Computed values

F3 H5 Lu8 O8 (R3m) by GGA-PBEsol -> m<sub>e</sub>* 1.87 mₑ